| compound | symmetry | case | functional | remark | magnetic moment [μB per atom] | measured |
|---|---|---|---|---|---|---|
| Ag1 Ti1 | #51 | under biaxial strain of +1.2% in the (010) plane | LDA+SOC | - | 0.16 | - |
| CoPt2Pd2 | I4mm | on the lattice of CoPt2Ni2 | HSE06 | - | 0.70 | - |
| InFeVBr6 | P312 | - | PBEsol+SOC | not the ground state | 0.72 | - |
| Al1 Cr2 Fe1 | #47 | under biaxial strain of +2.4% in the (001) plane | optB88-vdW+SOC | doubtful | 0.25 | - |
| MgMnNi2C | P4/mmm | - | r²SCAN | not the ground state | 0.53 | - |
| Ba1 O6 P1 Rh1 | #149 | - | HISS | - | 0.22 | - |
| Br2 Co1 F2 K2 | #12 | under biaxial strain of +2% in the (001) plane | GGA-PBEsol | - | 0.43 | - |
| Ni5 Pb1 | #155 | at the lattice parameters of Pd5Pb | HSE06 | doubtful: the cell isn't fully relaxed | 0.58 | - |
| TiWS2Te2 | P-6m2 | +2% uniaxial strain along [11-20] | r²SCAN | doubtful: the cells may be in different spin or electronic states, so their differences needn't come from the stated change | 0.03 | - |
| Au1 Ni2 | #139 | - | HSE06 | doubtful: the cell isn't fully relaxed | 0.64 | - |
| O12 Ti6 W1 | #148 | - | HISS | - | 0.32 | - |
| TiCu3 | Pm-3m | on the lattice of TiPd3 | PBEsol+SOC | - | 0.33 | - |
| γ-nickel orthosilicate | - | under biaxial strain of +3% in the (111) plane | r²SCAN | - | 0.57 | - |
| Au2 Co2 Mo1 | #164 | - | LDA (VWN) | - | 0.41 | - |
| Co4 Pd1 Pt1 | #10 | at the lattice parameters of MnCo4Pd | PBEsol+SOC | - | 1.23 | - |
| Al3 Mn1 Rh2 | #123 | - | PBEsol+SOC | - | 0.36 | - |
| In1 Pr1 Se2 | #38 | - | GGA-PBEsol | - | 0.52 | - |
| L12 Fe3Ge | - | - | r2SCAN+SOC | - | 1.96 | saturation moment per atom 1.65 μB (cubic) |
| Hf1 Mo1 O6 W1 | #1 | - | r2SCANh | not the ground state | 0.22 | - |
| AlB2-type chromium diboride | - | - | MS-B86bl | - | 0.65 | - |
| D022 VPd3 | #139 | under biaxial strain of +2% in the (001) plane, other dimensions fixed | AM05+SOC | - | 0.15 | - |
| Ag1 Cu1 Mn1 Si1 Te4 | #82 | - | PBEsol+SOC | - | 0.62 | - |
| O7 Si2 V1 Zr1 | #5 | - | HSE06 | - | 0.27 | - |
| Au1 Pr1 Sn1 | #186 | at the lattice parameters of PrAuGe | r²SCAN | - | 0.70 | - |